NbSeS in R3m / r2SCAN+rVV10 / effective hole mass parallel to the ab plane: 2.2 m0 / m_h* (∥ c): 16 m0
C14H10N2O6V in P-1 / r2SCAN+rVV10 / hole mass 8° off [01−1]: 27 m0 / valence-band hole effective mass at an angle of 8° to the reciprocal axis a*: 45 m0
C7H8BiBr3Te in P21/c / r2SCAN+rVV10 / hole effective mass along [010]: 4.6 m0 / hole effective mass at 20° from the c axis: 13 m0
ZnAlPSe in R3m / r2SCAN / effective hole mass parallel to the ab plane: 0.53 m0 / m_h* (∥ c): 0.97 m0